Calculated properties

| crystal | space group | theory | remark | enthalpy of mixing ΔH_mix from the P4/mmm end members La2AsTe and La2SbTe [meV/atom] |
|---|---|---|---|---|
| La6SbAs2Te3 | C2/m | LDA | doubtful: it includes the strain energy of another functional's geometry | -1.542 |